DFT results

Ca2P2S6 (space group R-3) was studied in r²SCAN+rVV10, where its calculated E_g (direct) equals 3.13 eV. Within r²SCAN, Y4PtAu3 (space group Pmm2) is found to have an Y 4d partial density of states at the Fermi level per eV per Y atom of 0.89, a Pt 5d partial density of states at the Fermi level per eV per Pt atom of 0.087 and an Au 5d partial density of states at the Fermi level per eV per Au atom of 0.044. Within r²SCAN+rVV10, C15H10ClNO4S (space group P-1) is found to have an average volume per atom of 10.4 A^3/atom. Within r²SCAN, the cesium rubidium chromium hydride CsRb2CrH6 (space group Fm-3m) is found to have a CBM effective mass of 0.70 m_e. MgHfV2O6 (space group P1) was studied in r²SCAN+U shifted to the HSE06 gap, where its lowest photon energy with direct absorption coefficient α_dir ≥ 1 μm⁻¹ equals 2.98 eV, its calculated absorption onset relative to the band gap equals 0.03 eV, its lowest photon energy with direct absorption coefficient α_dir ≥ 10 μm⁻¹ equals 3.04 eV, its linear absorption coefficient (direct transitions, 589 nm) equals 0.00 per μm and its ideal solar cell efficiency for a 0.5 μm thick absorber with direct absorption only equals 4.3 %. Y3Mg3PtAl2 intermetallic (space group P-62m) was studied in r²SCAN, where its ħω_p (intraband, unscreened) equals 3.23 eV, its minimum unscreened plasma energy over polarizations equals 2.55 eV, its lowest plasmon energy equals 12.09 eV, its plasmonic FOM (−Re ε/Im ε) at 633 nm equals 0.40, its solar absorptance α_s (opaque) equals 40 % and its luminous transmittance of a 10 nm thick film equals 28 %. Within r²SCAN, NbV2Pt9 intermetallic (space group P4/mmm) is found to have a bulk resistivity times mean free path along the axis where the product is largest of 27.9 ×10⁻¹⁶ Ω m² and a transport spin polarisation of 25 %. Sc2CSb (space group R-3m) was studied in r²SCAN, where its absorptive part of the interband relative permittivity at 0.5 eV equals 26, its absorptive part of the interband relative permittivity at 0.75 eV equals 27, its absorptive part of the interband relative permittivity at 1 eV equals 34, its absorptive part of the interband relative permittivity at 1.25 eV equals 23, its absorptive part of the interband relative permittivity at 1.5 eV equals 15 and its absorptive part of the interband relative permittivity at 2 eV equals 12. Within r²SCAN, TlSr(CO3)2 (space group C2/c) is found to have an absorption cross section per unit volume of a small sphere in water from 400 to 700 nm of 5.3 μm²/μm³ and an absorption cross section per unit volume of a small sphere in water from 700 to 1350 nm of 9.7 μm²/μm³. Au4Be3 intermetallic (space group I4/mmm) was studied in r²SCAN, where its formation energy equals -0.12 eV/atom. Within r²SCAN, Cu5Al intermetallic (space group Amm2) is found to have a hyperbolic window width of 0.00 eV and an average interband dielectric loss factor ε″ over the 800–2500 nm band of 50. ZrMnNi4 intermetallic (space group F-43m) was studied in r²SCAN, where its Zr 4d partial density of states at the Fermi level per eV per Zr atom equals 0.48, its Mn 3d partial density of states at the Fermi level per eV per Mn atom equals 0.46 and its Ni 3d partial density of states at the Fermi level per eV per Ni atom equals 0.48. Ta4VS8 (space group P63/mmc) was studied in r²SCAN (remark: metallic, and in good metals electrons carry most of the heat), where its B/G ratio equals 1.31, its longitudinal sound velocity equals 4.99 km/s, its S-wave velocity V_S equals 3.07 km/s, its average elastic wave velocity v_m equals 3.39 km/s, its Debye temperature equals 385 K and its glass limit of κ_lat equals 0.90 W/m·K. C5H4NI (space group Fdd2) was studied in r²SCAN+rVV10, where its 2p-projected electron count per C site in the occupied bands equals 2.8, its occupied C 2p band center relative to the valence band maximum equals -4.50 eV, its 1s-projected electron count per H site in the occupied bands equals 0.7, its occupied H 1s band center relative to the valence band maximum equals -5.63 eV, its 2p-projected electron count per N site in the occupied bands equals 3.6 and its occupied N 2p band center relative to the valence band maximum equals -3.34 eV. Within r²SCAN, CrFeRh6 (space group P4/mmm) is found to have an intensity reflection coefficient at 450 nm of 72 %, an intensity reflection coefficient at 550 nm of 73 %, an intensity reflection coefficient at 633 nm of 75 % and an intensity reflection coefficient at 650 nm of 75 %. the cesium sodium plutonium chloride CsNa2PuCl6 (space group R3) was studied in r²SCAN+U, where its calculated E_g (direct) equals 2.01 eV and its calculated E_g^SOC equals 1.86 eV.